Calculated properties

| formula | symmetry | theory | reflectance (450 nm) [%] | reflectance (550 nm) [%] | reflectance (633 nm) [%] | reflectance (650 nm) [%] |
|---|---|---|---|---|---|---|
| Ti2Rh3Pt3 | Pmmm | r2SCAN | 71 | 63 | 65 | 65 |
| B2 PuAs | - | r2SCAN | 32 | 45 | 51 | 51 |
| MnPdPt2 | I4/mmm | r2SCAN | 65 | 65 | 67 | 66 |
| half-Heusler LaPtBi | F-43m | r²SCAN+rVV10 | 28 | 55 | 59 | 58 |
| Y3Ga4Al2 | C2/m | r2SCAN | 45 | 47 | 45 | 47 |
| Y2Pd7Al12 | P-6 | r2SCAN | 49 | 51 | 55 | 56 |
| CaScPt2Ga4 | Amm2 | r2SCAN | 53 | 55 | 54 | 54 |
| Sr2CaMg3 | P4/mmm | r2SCAN | 57 | 62 | 55 | 54 |
| LaPdAg | Pmma | r2SCAN | 47 | 44 | 42 | 44 |
| YMg3Au2 | Pmc21 | r2SCAN | 67 | 67 | 67 | 67 |
| MgPd7Te2 | I4/mmm | r2SCAN | 56 | 61 | 64 | 63 |
| ZnIn2 | Fm-3m | r2SCAN | 76 | 86 | 86 | 87 |
| SrRuIn4 | Cmcm | r2SCAN | 57 | 61 | 61 | 61 |
| Ra2PtCmO6 | Fm-3m | r2SCAN | 23 | 15 | 12 | 11 |
| Mg5Zn | Amm2 | r2SCAN | 91 | 91 | 90 | 90 |
| BaMg3Rh2 | Cmcm | r2SCAN | 52 | 60 | 60 | 59 |
| NiPd2AuAl4 | R-3m | r2SCAN | 51 | 47 | 38 | 38 |
| Hf2MnB2 | P4/mbm | r2SCAN | 55 | 50 | 47 | 47 |
| Ta5Ru6Ga | Immm | r2SCAN | 53 | 54 | 54 | 54 |
| Tb3SiBr3 | I4132 | r²SCAN+rVV10 | 19 | 25 | 26 | 27 |
| Ti3Fe2Be | P4/mmm | r2SCAN | 56 | 57 | 59 | 59 |
| SrMgIn | Pnma | r2SCAN | 53 | 58 | 63 | 63 |
| AgAu4Al | Cmmm | r2SCAN | 57 | 75 | 80 | 81 |
| Y4Ni3Al | Pmm2 | r2SCAN | 54 | 56 | 59 | 60 |